Computed values

| crystal | functional | remark | formation energy when neutral (W-rich, with Cd from hcp Cd) [eV] | formation energy when neutral (S-rich, with Cd from hcp Cd) [eV] |
|---|---|---|---|---|
| Cd on W's site in free-standing monolayer 2H-WS2 | rev-vdW-DF2 | a lower bound, as the guest's own compounds aren't counted; not checked against measurements | 5.75 | 3.26 |